Compound	Space group	Functional	Result
LiAgUCl6	P-31c, no. 163	r2SCAN+U	4d orbital population per Ag atom (occupied states) 9.9; barycentre of the filled part of the Ag 4d band referenced to the valence band edge Ev -1.81 eV; 6d orbital population per U atom (occupied states) 2.1; 5f orbital population per U atom (occupied states) 2.8; barycentre of the filled part of the U 5f band referenced to the valence band edge Ev -0.90 eV; 3p orbital population per Cl atom (occupied states) 5.4
K2MgO2	Ibam, no. 72	r2SCAN	3p orbital population per K atom (occupied states) 6.0; barycentre of the filled part of the K 3p band referenced to the valence band edge Ev -13.04 eV; 2p orbital population per O atom (occupied states) 5.5; barycentre of the filled part of the O 2p band referenced to the valence band edge Ev -0.99 eV
Rb3Tb2DyTe6	C2/m	r2SCAN+rVV10	5p orbital population per Te atom (occupied states) 4.8; barycentre of the filled part of the Te 5p band referenced to the valence band edge Ev -1.69 eV
La2O2(CO3)	C2/c	r2SCAN	2p orbital population per O atom (occupied states) 4.7; barycentre of the filled part of the O 2p band referenced to the valence band edge Ev -2.21 eV
La3NiSn3	C2/m, no. 12	r2SCAN	5s orbital population per Sn atom (occupied states) 1.4; barycentre of the filled part of the Sn 5s band referenced to the Fermi energy -7.36 eV; 5p orbital population per Sn atom (occupied states) 2.8; barycentre of the filled part of the Sn 5p band referenced to the Fermi energy -2.16 eV
BaAg2GeSe4	I222, no. 23	r2SCAN+rVV10	4d orbital population per Ag atom (occupied states) 9.8; barycentre of the filled part of the Ag 4d band referenced to the valence band edge Ev -4.44 eV; 5p orbital population per Ba atom (occupied states) 6.0; barycentre of the filled part of the Ba 5p band referenced to the valence band edge Ev -13.79 eV; 4s orbital population per Ge atom (occupied states) 1.3; barycentre of the filled part of the Ge 4s band referenced to the valence band edge Ev -10.79 eV
PuCu6Al6	Immm, no. 71	r2SCAN	6d orbital population per Pu atom (occupied states) 3.3; barycentre of the filled part of the Pu 6d band referenced to the Fermi energy -2.94 eV; 5f orbital population per Pu atom (occupied states) 5.3; barycentre of the filled part of the Pu 5f band referenced to the Fermi energy -1.01 eV; 3d orbital population per Cu atom (occupied states) 9.7; barycentre of the filled part of the Cu 3d band referenced to the Fermi energy -3.63 eV
K2WO2(P2O7)	C2/c	r2SCAN	3p orbital population per K atom (occupied states) 6.0; barycentre of the filled part of the K 3p band referenced to the valence band edge Ev -10.53 eV; 5d orbital population per W atom (occupied states) 3.1; barycentre of the filled part of the W 5d band referenced to the valence band edge Ev -3.65 eV; 3p orbital population per P atom (occupied states) 1.1; barycentre of the filled part of the P 3p band referenced to the valence band edge Ev -5.00 eV